Calculated properties

diamond cubic Si (Fd-3m), Se on Si's site next to Sn on Si's site, charge +1, spin 1/2, about C3v symmetry, nucleus: Se with 3 Si at 2.51 Å and 1 Sn at 2.71 Å, part of the defect, 2.51 Å from the atom with the most spin by DD-PBE0 on HSE06 geometries (remark: probably depends on the cell's size; the isotropic part lacks core polarization) → isotropic ⁷⁷Se hyperfine coupling a 1513 MHz, axial ⁷⁷Se hyperfine coupling b (A∥ = a + 2b) 5.38 MHz
zinc-blende Si0.5Ge0.5, selenium atom occupying a silicon lattice site, an ordered alloy, charge +1, spin 1/2, about Td symmetry, nucleus: Se with 4 Ge at 2.59 to 2.60 Å, part of the defect, 2.59 Å from the atom with the most spin by DFT-HSE06 (remark: the isotropic part lacks core polarization; in a test radical the isotropic part was over 25% off the all-electron value) → isotropic ⁷⁷Se hyperfine coupling a 2095 MHz, axial ⁷⁷Se hyperfine coupling b (A∥ = a + 2b) 0.00 MHz
monoclinic ZrO2 (P21/c), Se on O's site, charge +1, spin 1/2, on the O site with 3 Zr at a mean 2.09 Å, about C1 symmetry, nucleus: Se with 2 O at 2.42 to 2.58 Å and 4 Zr at 2.52 to 2.95 Å, part of the defect and with the most spin by PBEsol on HSE06 geometries (remark: this charge is never the stable one; the isotropic part lacks core polarization; in a test radical the isotropic part was over 25% off the all-electron value) → isotropic ⁷⁷Se hyperfine coupling a 20.7 MHz, axial ⁷⁷Se hyperfine coupling b (A∥ = a + 2b) 280 MHz
zinc-blende InP (F-43m), Se on P's site next to a vacancy of P, charge +1, spin 1/2, about C1 symmetry, nucleus: Se with 4 In at 2.67 to 3.10 Å, part of the defect, 6.17 Å from the atom with the most spin by DFT-HSE06 (remark: this charge is never the stable one; the isotropic part lacks core polarization; in a test radical the isotropic part was over 25% off the all-electron value) → isotropic ⁷⁷Se hyperfine coupling a 141 MHz, axial ⁷⁷Se hyperfine coupling b (A∥ = a + 2b) 4.74 MHz